Calculated properties

Within DFT (r2SCAN), the fcc Rh(111) / 4 atomic planes of fcc Al(111) / fcc Rh(111) junction (listed from the bottom up, strained by up to 3.2%, close-packed rows parallel, the two leads aligned) (remark: an idealized interface) is found to have a Bader charge transfer per unit area, bottom Rh (positive when this Rh donates electrons) of -18.5 e/nm², a net areal charge of the Al from Bader (QTAIM) partitioning of 37.0 e/nm² and a σ_Bader(Rh, top) of -18.5 e/nm².
the fcc Rh(111) / 1 atomic plane of bcc Ta(110) / fcc Rh(111) junction (bottom-up layer order, 11:9:11 surface meshes in the common cell, largest strain 0.4%, in-plane misorientation of close-packed rows 5° between layers 1 and 2 and 5° between layers 2 and 3, twinned electrodes) was studied in DFT (r2SCAN) (remark: an idealized interface), where its Bader charge transfer per unit area, bottom Rh (positive when this Rh donates electrons) equals -6.4 e/nm², its net areal charge of the Ta from Bader (QTAIM) partitioning equals 12.8 e/nm² and its σ_Bader(Rh, top) equals -6.4 e/nm².